Computed values

Within HSE06+D3(BJ), Ta2CSb2 in R-3m is found to have a density of states within about 0.4 eV of the Fermi level of 0.363 states/eV per atom.
Within r2SCAN+SOC, a neutral interstitial C atom (Cᵢ) in La₂Rh₃PtP₄ in C222, No. 21 (periodic cell with 30 atoms) is found to have a density of states within about 0.4 eV of the Fermi level of 0.368 states/eV per atom.
Within HSEsol, a neutral Mg-site vacancy (V_Mg) (next to 1 Al, 10 Mg and 1 Sn) in Mg₁₄AlSn in P312, No. 149 (periodic cell with 48 atoms) is found to have a density of states within about 0.4 eV of the Fermi level of 0.389 states/eV per atom.
V₂GaC in R3m, No. 160 was studied in WC, where its density of states within about 0.4 eV of the Fermi level equals 0.534 states/eV per atom.
Co₅Ni₂Ga in Amm2, No. 38 was studied in r2SCAN, where its density of states within about 0.4 eV of the Fermi level equals 0.790 states/eV per atom, its spin polarisation near the Fermi level equals -60.47 % and its largest spin moment on one atom equals 1.978 μB.
A neutral K-site vacancy (V_K) (site 1 of 2) in K₃ZrNb₂O₉ in P3̄m1, No. 164 (periodic cell with 30 atoms) was studied in PBEsol, where its density of states within about 0.4 eV of the Fermi level equals 0.472 states/eV per atom.
A neutral Sn-site vacancy (V_Sn) (site 1 of 3) in Ca₂RhPt₃Sn₄ in P4̄m2, No. 115 (periodic cell with 30 atoms) was studied in r2SCAN+SOC, where its density of states within about 0.4 eV of the Fermi level equals 0.499 states/eV per atom.
Within SG4, Pb at the Zr position (Pb_Zr) (14-fold site) in Zr₃AlN in Cmcm, No. 63 (5.56% Pb-doped) is found to have a density of states within about 0.4 eV of the Fermi level of 0.594 states/eV per atom.
Within optB88-vdW, Nb₃Mo₃Al₂C₄ in P3m1, No. 156 is found to have a density of states within about 0.4 eV of the Fermi level of 0.548 states/eV per atom.
A neutral Te vacancy (next to 3 Hf) in HfPtTe4 in P-3m1 (24-atom cell) was studied in rev-vdW-DF2, where its density of states within about 0.4 eV of the Fermi level equals 0.389 states/eV per atom.
Within HSE06, Sc at the Nb position (Sc_Nb) in MgNbPd₆ in P4/mmm, No. 123 (1 out of 4) is found to have a density of states within about 0.4 eV of the Fermi level of 0.404 states/eV per atom.
Within r2SCAN+SOC, D022 TiAl3 in I4/mmm is found to have a density of states within about 0.4 eV of the Fermi level of 0.423 states/eV per atom.
Within HSE06, Ga4N2PAs in Pm is found to have a density of states within about 0.4 eV of the Fermi level of 0.059 states/eV per atom.
ZrCu2Si2 in Fmmm was studied in PBEsol (remark: doubtful: it relaxed to a cell whose proportions differ from the given one's by over 8%), where its density of states within about 0.4 eV of the Fermi level equals 0.251 states/eV per atom.
A neutral Pt-site vacancy (V_Pt) in BaPtZn in P6₃/mmc, No. 194 (periodic cell with 24 atoms) was studied in r2SCAN+SOC, where its density of states within about 0.4 eV of the Fermi level equals 0.456 states/eV per atom.
Cl at the I position (Cl_I) (site 2 of 3) in La₆Ge₃I₅ in P1̄, No. 2 (1 out of 10) was studied in PBEsol, where its density of states within about 0.4 eV of the Fermi level equals 0.271 states/eV per atom.